DFT results

InGaZnO4 (amorphous, low density, 5.53 g/cm³), O atom (bonded to 1 In, 2 Ga and 1 Zn; 3.12 Å from the defect) at interstitial H (charge -1; as H on metal; nearest metals In at 1.9 Å, In at 2.0 Å, Zn at 2.2 Å, Ga at 3.2 Å and Zn at 3.3 Å) by HSE06 on r2SCAN geometries (remark: such values missed their lab check; a learned potential made the glass; usually not the lowest form at this charge) → NQCC C_Q for ¹⁷O 2.46 MHz
amorphous In-Ga-Zn-O (In:Ga:Zn = 4:2:3), O atom (bonded to 2 In and 1 Zn; 3.32 Å from the defect) at an O vacancy (charge +2; the missing O was bonded to 4 In; nearest metals In at 2.3 Å, In at 2.3 Å, In at 2.6 Å, In at 2.6 Å and In at 3.3 Å) by HSE06 on r2SCAN geometries (remark: such values missed their lab check; a learned potential made the glass) → NQCC C_Q for ¹⁷O 6.09 MHz